Computed values

According to GFN1-xTB (tight binding), HfSi$_5$N$_8$ in Pm (+3.6% biaxial strain in the (001) plane, other dimensions held) has a reciprocal of the direction-averaged inverse hole effective mass of 2.477 m_e, a strain energy per atom of 34.57 meV per atom and an average in-plane normal stress (+ tensile, − compressive) of 11.94 GPa.
At the AM05 level, LuTaO4 in P21 (remark: doubtful) shows a reciprocal of the direction-averaged inverse hole effective mass of 3.887 m_e.